DFT results

## tetragonal Br1 Cs1 F1 (110) [I4/mmm, #139], 6.1 Å film
DFT (LDA) results
ionization potential: 5.73 eV

## InAl2P3 [P3m1]
DFT-PBE results
lattice parameter a: 3.996 Å
cell length c: 9.807 Å
ρ: 3.204 g/cm^3
average nearest-neighbor distance ⟨dNN⟩: 2.408 Å
minimum distance between any two atoms: 2.369 Å

## hexagonal ordered Ta₀.₅Nb₀.₅N [P6̄m2, #187]
DFT-PBE results
lattice parameter a: 2.956 Å
cell length c: 11.57 Å
ρ: 11.46 g/cm^3
average nearest-neighbor distance ⟨dNN⟩: 2.233 Å
minimum distance between any two atoms: 2.231 Å

## Pb4S2SeTe [R3m]
r²SCAN0 results
calculated energy band gap: 1.71 eV

## WMo4C5 [Amm2], (010) surface, 14.5 Å film
DFT-r2SCAN results
remark: doubtful: it includes the strain energy of another functional's geometry
surface energy per unit area: 3.62 J m-2

## orthorhombic Ge2 N4 Si1 [Imma, #74]
DFT-PBEsol results
volume: 9.5 Å3/atom

## monoclinic Al6 As1 P4 Sb1 (010) [Cm, #8], 17.9 Å film
DFT-PBE results
electron affinity χ: 4.38 eV

## rhombohedral ordered Zn₀.₅Hg₀.₅Te [R3m, #160]
DFT-PBE results
volume: 33.0 Å3/atom